Simulation summary

hybrid DFT (HSE06) run on interstitial H near the interface of SiO2 on the polar faces of 4H-SiC (model 3), 1.4 Å into the amorphous SiO2 from interface 1, the Si face, (0001), of 4H-SiC against SiO2, bonded to 1 C at charge +1, bonded to 1 C at charge -1 (remark: one site in one model; its rebonding leaves an atom further out short of a bond) finished: total spin magnetization in charge state +1 = 0.00 μ_B, d(H–C), shortest bond of the H atom, q = +1 = 1.081 Å, net atomic charge on the H atom from IAO population analysis, charge state +1 = 0.21 e
hybrid DFT (HSE06) run on Si_Mo-V_S defect pair in a free-standing 2H-MoS2 monolayer (remark: such sites, shapes and spins missed their lab check) finished: total spin magnetisation (q = -1) = 1 μ_B, dNN(Si–S), q = -1 = 2.19 Å, Bader charge of the Si atom in charge state -1 = 2.35 e, dNN(Si–S), q = -2 = 2.21 Å, Bader charge of the Si atom in charge state -2 = 2.46 e
hybrid DFT (HSE06) run on N vacancy near the Si3N4/Al0.25Ga0.75N interface, polar faces of Al0.25Ga0.75N, interface 1 (Si3N4 against metal-polar (0001) Al0.25Ga0.75N), 3.9 Å into Al0.25Ga0.75N, bonded to 4 Ga (remark: one site in one model) finished: total spin magnetization in charge state +1 = 0.00 μ_B, smallest Ga-Ga interatomic distance across the vacant site (charge state +1) = 3.00 Å
hybrid DFT (HSE06) run on Si dangling bond (backed by three O) after H addition, near the SiO2/Si(110) interface (model 2), 3.5 Å into the a-SiO2 from interface 1 (remark: one site in one model) finished: total spin magnetization in charge state 0 = 0.00 μ_B
hybrid DFT (HSE06) run on Zn vacancy with added 2 H near the interface of amorphous Al2O3 on ZnO(11-20), 2.3 angstroms inside the ZnO from interface 1 (remark: one site in one model) finished: total spin magnetization in charge state +1 = 1 μ_B, largest atomic Hirshfeld spin population, on O, charge state +1 = 0.51 μ_B
hybrid DFT (HSE06) run on substitutional nitrogen (N_O) with additional hydrogen near the a-Al2O3/a-InGaZnO4 heterointerface, 2.5 Å into the a-InGaZnO4 from interface 1 (remark: one site in one model; the passivant doesn't stay bonded at the defect) finished: total spin magnetization in charge state +5 = 1 μ_B, largest atomic Hirshfeld spin population, on N, charge state +5 = 0.51 μ_B
hybrid DFT (HSE06) run on Zr adatom on free-standing monolayer h-BN (remark: such sites, shapes and spins missed their lab check) finished: total spin magnetisation (q = 0) = 4 μ_B, dNN(Zr–N), q = 0 = 2.55 Å, Bader charge of the Zr atom in charge state 0 = 0.39 e, total spin magnetisation (q = -1) = 1 μ_B, dNN(Zr–B), q = -1 = 2.29 Å, Bader charge of the Zr atom in charge state -1 = 0.15 e
hybrid DFT (HSE06) run on V_As near the HfO2/GaAs(110) interface, site 7.1 Å inside GaAs from interface 1, where the upper (110) face of GaAs meets HfO2, with 4 Ga nearest neighbours (remark: one site in one model; the defect moves or rebonds away from this site) finished: total spin magnetization in charge state -2 = 1 μ_B, smallest Ga-Ga interatomic distance across the vacant site (charge state -2) = 2.47 Å, largest atomic Hirshfeld spin population, on Ga, charge state -2 = 0.17 μ_B